AM05 gives LaPtPb2Si (lanthanum platinum lead silicide) (I4mm) a density of states within about 0.2 eV of the Fermi energy of 0.318 states/eV per atom.

GGA-PBEsol predicts that MgIn2GeN4 (I-42m) (remark: doubtful) has a static dielectric constant of 11.7.

vdW-DF3-opt2 predicts that Ba2AsH (P4/nmm) has an atomic volume of 27.9 Å³/atom.

PET-MAD-S 1.6+D3(BJ) (machine-learned potential) predicts that AlGaN2 (P3m1) (P3m1 order with 38% unlike pairs) has a formation energy from the elements of -1.20 eV/atom.

rev-vdW-DF2 predicts that W2V2STe7 (P3m1) (+2% biaxial strain in the (0001) plane, other dimensions held) has a density of states within about 0.4 eV of the Fermi energy of 0.365 states/eV per atom, an electron spin polarization in an energy window around EF of -11.39 %, a largest atomic spin magnetic moment of 0.911 μ_B, an E_strained − E_unstrained of 8.553 meV per atom and a mean in-plane stress (negative in compression) of 2.831 GPa.

LDA+U predicts that TlUF6 (thallium uranium fluoride) (R-3) has a theoretical Eg of 3.06 eV.

DSH gives HfSnO4 (hafnium tin oxide) (P-3m1) a theoretical Eg of 4.74 eV.

SCAN+rVV10 predicts that C34H24Te2 (C2/c) has an atomic volume of 10.1 Å³/atom.